Calculated properties

## indium(III) phosphide (P4/nmm, tetragonal), sheet, 1 layer
MACE-MPA-0 (machine-learned potential) results
remark: doubtful: it includes the strain energy of another functional's geometry
formation energy per atom: 0.11 eV atom⁻¹

## NbTaLiNaO6 (R3, rhombohedral)
RPBE results
remark: doubtful: it includes the strain energy of another functional's geometry
formation energy per atom: -2.44 eV atom⁻¹

## wurtzite ZnO (P63mc)
PBE+D3 results
formation energy per atom: -1.49 eV atom⁻¹
experiment: formation enthalpy -83.17 kcal/mol (wurtzite)

## Nb2Ta4CN2 (P1, triclinic)
MACE-MPA-0 (machine-learned potential) results
formation energy per atom: -0.77 eV atom⁻¹

## GeSi2 (P3m1, trigonal)
PBE results
formation energy per atom: 0.03 eV atom⁻¹

## calcium hafnium zirconium telluride (Ca2HfZrTe6) (P21/c, monoclinic)
r2SCAN results
remark: doubtful: it includes the strain energy of another functional's geometry
formation energy per atom: -1.28 eV atom⁻¹

## Si7Ge2C2Sn3 (Cm, monoclinic)
SCAN results
remark: doubtful: it includes the strain energy of another functional's geometry
formation energy per atom: 0.35 eV atom⁻¹

## magnesium hafnate (R-3, rhombohedral)
MACE-MPA-0 (machine-learned potential) results
formation energy per atom: -3.33 eV atom⁻¹